DFT results

vanadium(III) oxybromide (VOBr) in Pmmn was studied in DFT-HSE06, where its calculated layer band gap equals 2.81 eV.

Within DFT-HSE06, SnGeSe2 in Pmc21 is found to have a calculated layer band gap of 1.60 eV.

rhenium(III) bromide (ReBr3) in R-3m was studied in DFT-HSE06, where its calculated layer band gap equals 1.89 eV.

C4H5LiO2 in C2/c was studied in DFT-HSE06, where its calculated layer band gap equals 5.24 eV.

VS2 in P63/mmc was studied in DFT-HSE06, where its calculated layer band gap equals 0.90 eV.

Ac(NO3)(OH)2 in P21 was studied in DFT-HSE06, where its calculated layer band gap equals 5.84 eV.

diindium triselenide (In2Se3) in P-3m1 was studied in r2SCAN+rVV10, where its calculated layer band gap equals 0.78 eV and its calculated layer least direct gap equals 1.02 eV.

MnCr3Se8 in R-3m was studied in r2SCAN+rVV10, where its calculated layer band gap equals 0.00 eV.

Within DFT-HSE06, AgHg2O2(NO3) in Pnma is found to have a calculated layer band gap of 2.81 eV.

Within DFT-HSE06, W(BO3)2 in C2/m is found to have a calculated layer band gap of 3.01 eV.

Cd(XeF2)(BF4)2 in P21/c was studied in DFT-HSE06, where its calculated layer band gap equals 5.39 eV.

Within DFT-HSE06, W2TeSe3 in Pm is found to have a calculated layer band gap of 0.31 eV.

Within DFT-HSE06, molybdenum disulphide (MoS2) in R3m is found to have a calculated layer band gap of 2.14 eV.

Within DFT-HSE06, calcium bromide chloride (CaBrCl) in P21/m is found to have a calculated layer band gap of 6.65 eV.

Within DFT-HSE06, aluminum arsenite (AlAsO3) in R-3 is found to have a calculated layer band gap of 6.01 eV.

Within r2SCAN+rVV10, Sr2(CN2)I2 in C2/m is found to have a calculated layer band gap of 4.66 eV, a calculated layer least direct gap of 4.72 eV and a calculated layer band gap with spin-orbit coupling of 4.55 eV.